WMoSe3Te (P3m1), uniaxial [1-100] strain of -4.5%, laterally clamped by rev-vdW-DF2 => strain energy per atom 26.27 meV/atom, uniaxial stress (+ tensile, − compressive) -8.960 GPa
HfTi7N4 (Imm2), +0.75% [010]/[001] shear strain by GFN1-xTB (tight binding) => strain energy per atom -50.96 meV/atom, σ_shear -6.971 GPa
Na3CoO3 (I-43m), uniaxially strained by -1.5% along [001] by SevenNet-l3i5 (machine-learned potential) => strain energy per atom 0.563 meV/atom, uniaxial stress (+ tensile, − compressive) -0.773 GPa
Mn2GaAlGe2 (P4mm), ε_biax = -2.4% in the (110) plane by PBEsol (remark: doubtful) => strain energy per atom 15.85 meV/atom
KSbO3 (Pnma), -1.2% biaxial strain in the (100) plane by PBEsol => strain energy per atom 4.080 meV/atom, average in-plane stress (tensile positive) -4.117 GPa
yttrium tantalate (P2_1), +2% biaxial (001) strain at constant perpendicular cell length by PBEsol (remark: doubtful) => strain energy per atom 12.67 meV/atom
Mg2CdZn3Se6 (P3m1), -1% biaxial strain in the (11-20) plane by CHGNet 0.3.0+D3(BJ) (machine-learned potential) => strain energy per atom 0.600 meV/atom, average in-plane stress (tensile positive) -0.381 GPa
Sc4GaN5 (C2/m), +2% biaxial (100) strain at constant perpendicular cell length by PET-OMat-S (machine-learned potential) => strain energy per atom 12.87 meV/atom, average in-plane stress (tensile positive) 8.772 GPa
Bi2Se (P-3m1), ε_biax = +1.2% in the (10-10) plane by GFN1-xTB (tight binding) => strain energy per atom -5.486 meV/atom, average in-plane stress (tensile positive) 0.488 GPa
C36 Laves phase TiCo2, uniaxially strained by -2% along [0001] by SevenNet-l3i5 (machine-learned potential) => strain energy per atom 3.093 meV/atom, uniaxial stress (+ tensile, − compressive) -4.039 GPa
PbSnSSe (P4/mmm), uniaxially strained by -1% along [110] by PBE => strain energy per atom 1.101 meV/atom, uniaxial stress (+ tensile, − compressive) -1.284 GPa
4H-SiC (P63mc), +3% biaxial strain in the (0001) plane by Vashishta (force field) => strain energy per atom 23.80 meV/atom, average in-plane stress (tensile positive) 11.55 GPa
B2 HfOs, ε_biax = -2% in the (111) plane by MACE-MPA-0 (machine-learned potential) => strain energy per atom 18.80 meV/atom, average in-plane stress (tensile positive) -8.907 GPa
rutile hafnium oxide, ε_biax = -2% in the (001) plane by PBE => strain energy per atom 12.30 meV/atom, average in-plane stress (tensile positive) -7.655 GPa
tetragonal barium titanate, ε_biax = +2% in the (001) plane by PBE => strain energy per atom 7.506 meV/atom, average in-plane stress (tensile positive) 4.513 GPa
SnSi2 (I4/mmm), ε_biax = -0.75% in the (110) plane by GFN1-xTB (tight binding) => strain energy per atom 0.867 meV/atom, average in-plane stress (tensile positive) -1.547 GPa
Ti4C3 (R3m), uniaxially strained by -1% along [0001] by MACE-MPA-0 (machine-learned potential) => strain energy per atom 0.974 meV/atom, uniaxial stress (+ tensile, − compressive) -2.649 GPa
δ-molybdenum mononitride (P6_3mc), ε_biax = -1% in the (0001) plane by PET-OMat-S (machine-learned potential) => strain energy per atom 3.092 meV/atom, average in-plane stress (tensile positive) -4.982 GPa
Hf4S3Te3Se2, isolated sheet, in-plane εxx = εyy = -1% by PET-MAD-S 1.6 (machine-learned potential) => strain energy per atom 1.926 meV/atom, mean in-plane stress (σxx + σyy)/2 (negative in compression) -0.757 N/m
gallium selenide, isolated sheet, uniaxial ε = -0.8% along the shortest lattice translation by PET-MAD-S 1.6+D3(BJ) (machine-learned potential) => strain energy per atom 0.459 meV/atom, uniaxial stress (tension positive) -0.614 N/m
ScIn2GaN4 (Cm), -1% biaxial strain in the (001) plane by PBEsol => strain energy per atom 2.106 meV/atom, average in-plane stress (tensile positive) -2.299 GPa
KAgBr2 (P-3m1), -1.5% biaxial strain in the (0001) plane by CHGNet 0.3.0 (machine-learned potential) => strain energy per atom 0.952 meV/atom, average in-plane stress (tensile positive) -0.329 GPa
Au5Ag (P2/m), ε_biax = +1.2% in the (001) plane by PET-OMAD-S (machine-learned potential) => strain energy per atom 2.113 meV/atom, average in-plane stress (tensile positive) 1.600 GPa
Sc4InN5 (C2/m), +2% biaxial (001) strain at constant perpendicular cell length by r²SCAN (remark: doubtful) => strain energy per atom 13.31 meV/atom